First-principles data

1. Ta dopant on the Hf site at the 180° (100) domain wall in orthorhombic Pca2_1 HfO₂, tetragonal motif maintained across the boundary, polar layers not offset, defect with charge +1 at (0, 0, 0) in the paraelectric parent cell, 51 Å² of boundary per defect: r²SCAN+rVV10 smallest Ta bond length, most stable domain-wall configuration 1.92 Å, AIM charge of Ta (Bader partitioning) at its optimal site at the domain wall 3.04 e, distance from Ta to its nearest bonded neighbour in the preferred domain 1.92 Å, AIM charge of Ta (Bader partitioning) in the domain of lowest energy 3.05 e